Computed values

Task: estimate the PBE0-D3(BJ)//ωB97X-D3(BJ) result for the gas-phase ion-pair formation e⁻ + SeH(SMe) → Se(SMe)⁺ + H⁻ + e⁻ (remark: not checked against measurements).
Answer: thermochemical threshold energy at 0 K 10.60 eV

Q: What does ωB97M-V//ωB97X-D3(BJ) give for I atom elimination from RuI4 upon gas-phase electron capture to leave the RuI3⁻ anion (remark: not checked against measurements; unsure, as CCSD(T) disagrees)?
A: The thermochemical threshold energy at 0 K is -2.49 eV.

Q: What does B2GP-PLYP-D3(BJ)//ωB97X-D3(BJ) give for the gas-phase dissociative electron attachment e⁻ + WF5(OSiMe3) → WF5⁻ + OSiMe3 (remark: not checked against measurements)?
A: The thermochemical threshold energy at 0 K is 2.67 eV.

Q: What does ωB97M-V//ωB97X-D3(BJ) give for the gas-phase dissociative ionization e⁻ + Mo(PMe3)2 → Mo(PMe3)⁺ + PMe3 + 2 e⁻ (remark: not checked against measurements)?
A: The thermochemical threshold energy at 0 K is 5.95 eV.

Q: What does ωB97M-V//ωB97X-D3(BJ) give for the gas-phase dissociative ionization e⁻ + Mo(EtCp)(CO)2 → Mo(EtCp)(CO) + CO⁺ + 2 e⁻ (remark: not checked against measurements)?
A: The thermochemical threshold energy at 0 K is 16.16 eV.

Q: What does r2SCAN-D4//ωB97X-D3(BJ) give for the gas-phase dissociative electron attachment e⁻ + ZnEtBr → ZnEt + Br⁻ (remark: not checked against measurements)?
A: The thermochemical threshold energy at 0 K is 0.75 eV.

Task: estimate the CCSD(T)//ωB97X-D3(BJ) result for the gas-phase dissociative ionization e⁻ + AlH2Et → AlHEt + H⁺ + 2 e⁻ (remark: not checked against measurements).
Answer: thermochemical threshold energy at 0 K 17.20 eV

Q: What does CCSD(T)//ωB97X-D3(BJ) give for the gas-phase electron-impact dissociative ionization AlHCl + e⁻ → H⁺ + AlCl + 2e⁻ (remark: not checked against measurements)?
A: The thermochemical threshold energy at 0 K is 15.08 eV.

Task: estimate the ωB97M-V//ωB97X-D3(BJ) result for the gas-phase dissociative ionization e⁻ + Ti(allyl)Cl3 → TiCl3 + allyl⁺ + 2 e⁻ (remark: not checked against measurements).
Answer: thermochemical threshold energy at 0 K 9.65 eV

Task: estimate the r2SCAN-D4//ωB97X-D3(BJ) result for gas-phase negative ion formation via e⁻ + CFCl2I → CFCl2 + I⁻ (remark: not checked against measurements).
Answer: thermochemical threshold energy at 0 K -1.31 eV

Task: estimate the ωB97M-V//ωB97X-D3(BJ) result for the gas-phase dissociative electron attachment e⁻ + Mn(OAc)2 → Mn(OAc)⁻ + OAc (remark: not checked against measurements).
Answer: thermochemical threshold energy at 0 K 4.07 eV

Q: What does PBE0-D3(BJ)//ωB97X-D3(BJ) give for the gas-phase ion-pair formation e⁻ + TiCl3(OtBu) → TiCl3⁻ + OtBu⁺ (rearranged) + e⁻ (remark: not checked against measurements)?
A: The thermochemical threshold energy at 0 K is 7.97 eV.

Task: estimate the r2SCAN-D4//ωB97X-D3(BJ) result for the gas-phase electron-impact dissociative ionization CHClI + e⁻ → H⁺ + CClI + 2e⁻ (remark: not checked against measurements).
Answer: thermochemical threshold energy at 0 K 17.45 eV

Task: estimate the B2GP-PLYP-D3(BJ)//ωB97X-D3(BJ) result for the reaction ZnCl2(AsH3)(g) + e⁻ → ZnCl2⁺(g) + AsH3(g) + 2e⁻ (remark: not checked against measurements).
Answer: thermochemical threshold energy at 0 K 12.05 eV

Task: estimate the PBE0-D3(BJ)//ωB97X-D3(BJ) result for the reaction SiH3(NiPr2)(g) + e⁻ → SiH3⁺(g) + NiPr2(g) + 2e⁻ (remark: not checked against measurements).
Answer: thermochemical threshold energy at 0 K 11.76 eV

Task: estimate the CCSD(T)//ωB97X-D3(BJ) result for gas-phase negative ion formation via e⁻ + ReH3 → ReH2 + H⁻ (remark: not checked against measurements; a ground state's spin is unsure).
Answer: thermochemical threshold energy at 0 K 1.84 eV

Q: What does ωB97M-V//ωB97X-D3(BJ) give for the gas-phase ion-pair formation e⁻ + NiCpH → NiH⁺ + Cp⁻ + e⁻ (remark: not checked against measurements; unsure, as CCSD(T) disagrees)?
A: The thermochemical threshold energy at 0 K is 9.51 eV.

Task: estimate the ωB97M-V//ωB97X-D3(BJ) result for the gas-phase dissociative ionization e⁻ + Ru(PhEt)(dmbd) → Ru(dmbd)⁺ + PhEt + 2 e⁻ (PhEt: ethylbenzene, dmbd: 2,3-dimethylbutadiene) (remark: not checked against measurements).
Answer: thermochemical threshold energy at 0 K 9.15 eV

Task: estimate the B2GP-PLYP-D3(BJ)//ωB97X-D3(BJ) result for the gas-phase dissociative ionization e⁻ + Mo(MeCp)(CO)(NO) → Mo(MeCp)(NO) + CO⁺ + 2 e⁻ (remark: not checked against measurements; the double hybrid and the other functionals disagree; a ground state's spin is unsure; spin-contaminated).
Answer: thermochemical threshold energy at 0 K 17.22 eV

Task: estimate the r2SCAN-D4//ωB97X-D3(BJ) result for the gas-phase dipolar dissociation e⁻ + Rh(CO)(NO) → Rh(NO)⁻ + CO⁺ + e⁻ (remark: not checked against measurements).
Answer: thermochemical threshold energy at 0 K 15.10 eV

Task: estimate the r2SCAN-D4//ωB97X-D3(BJ) result for the gas-phase dissociative electron attachment e⁻ + SiF4(NHMe2) → SiF4⁻ + HNMe2 (remark: not checked against measurements).
Answer: thermochemical threshold energy at 0 K 0.78 eV

Q: What does r2SCAN-D4//ωB97X-D3(BJ) give for the electron-impact fragmentation of NOI gas into the cation NO⁺ and the atomic anion I⁻ (remark: not checked against measurements)?
A: The thermochemical threshold energy at 0 K is 7.58 eV.

Task: estimate the PBE0-D3(BJ)//ωB97X-D3(BJ) result for the gas-phase dissociative electron attachment e⁻ + TiF4(PMe3) → TiF3(PMe3) + F⁻ (remark: not checked against measurements).
Answer: thermochemical threshold energy at 0 K 1.98 eV

Task: estimate the ωB97M-V//ωB97X-D3(BJ) result for the gas-phase dissociative ionization e⁻ + GaMeI2 → GaMeI⁺ + I + 2 e⁻ (remark: not checked against measurements).
Answer: thermochemical threshold energy at 0 K 9.70 eV

Q: What does r2SCAN-D4//ωB97X-D3(BJ) give for the gas-phase ion-pair formation e⁻ + WO2(OMe)2 → WO(OMe)2⁺ + O⁻ + e⁻ (remark: not checked against measurements)?
A: The thermochemical threshold energy at 0 K is 12.80 eV.

Q: What does B2GP-PLYP-D3(BJ)//ωB97X-D3(BJ) give for the gas-phase dissociative ionization e⁻ + Rh(acac)3 → Rh(acac)2 + acac⁺ (rearranged) + 2 e⁻ (acac: acetylacetonato) (remark: not checked against measurements)?
A: The thermochemical threshold energy at 0 K is 11.44 eV.

Task: estimate the PBE0-D3(BJ)//ωB97X-D3(BJ) result for gas-phase negative ion formation via e⁻ + PH2F → PH2 + F⁻ (remark: not checked against measurements).
Answer: thermochemical threshold energy at 0 K 1.36 eV

Q: What does B2GP-PLYP-D3(BJ)//ωB97X-D3(BJ) give for the gas-phase ion-pair formation e⁻ + Zr(OiPr)4 → Zr(OiPr)3⁺ + OiPr⁻ + e⁻ (remark: not checked against measurements)?
A: The thermochemical threshold energy at 0 K is 8.82 eV.

Task: estimate the B2GP-PLYP-D3(BJ)//ωB97X-D3(BJ) result for electron-impact cracking of MoHCl3 gas to MoHCl2⁺ + Cl + 2e⁻ (remark: not checked against measurements).
Answer: thermochemical threshold energy at 0 K 12.63 eV

Task: estimate the ωB97M-V//ωB97X-D3(BJ) result for gas-phase negative ion formation via e⁻ + CHFCl2 → CFCl2 + H⁻ (remark: not checked against measurements).
Answer: thermochemical threshold energy at 0 K 3.37 eV

Q: What does ωB97M-V//ωB97X-D3(BJ) give for the gas-phase dissociative electron attachment e⁻ + SiMe3(OiPr) → SiMe3 + OiPr⁻ (remark: not checked against measurements)?
A: The thermochemical threshold energy at 0 K is 3.44 eV.

Q: What does ωB97M-V//ωB97X-D3(BJ) give for the gas-phase dissociative ionization e⁻ + SiH3(SiMe3) → SiH2(SiMe3) + H⁺ + 2 e⁻ (remark: not checked against measurements)?
A: The thermochemical threshold energy at 0 K is 17.22 eV.